Calculated properties

With r²SCAN, we obtain for CCo₂FeZn (C2/m) an atomic volume of 10.8 Å³ per atom. With r²SCAN, we obtain for B₂CoW₂ (Immm) a calculated density of 14.65 g cm⁻³, a signed distance to the hull of all other phases (positive above) of -17 meV per atom, an atomization energy per atom of 7.03 eV/atom and a N(E_F) of 0.47 per eV per atom. Calculations on I₆MnNb (R3) with r2SCAN+U+rVV10 (remark: the magnetic order is undecided) yield a maximum local magnetic moment of 4.60 μ_B, a magnetization of 0.24 T and an energy gain of the FM state over the most stable alternative spin configuration of -7 meV per magnetic atom. With PBE, we obtain for Al₃Co₂Li₉ (P4/mmm) a calculated density of 1.88 g cm⁻³, a signed distance to the hull of all other phases (positive above) of 23 meV per atom, an atomization energy per atom of 2.67 eV/atom and a N(E_F) of 0.51 per eV per atom.